Q: What does DFT-r2SCAN give for a C vacancy with added H near the interface of nitrided SiO2 on the polar faces of 4H-SiC (Si-face 4H-SiC(0001)/nitrided SiO2 interface 1, 3.8 Å on the 4H-SiC side) (remark: one site in one model; not checked against measurements)?
A: The energy to release H into an interstitial site 4.9 Å into 4H-SiC, Fermi level at the 4H-SiC valence-band maximum is 0.87 eV and the hydrogen binding energy (> 0 if bound) relative to the interstitial 4.9 Å within 4H-SiC, E_F at mid-gap of 4H-SiC is 2.59 eV.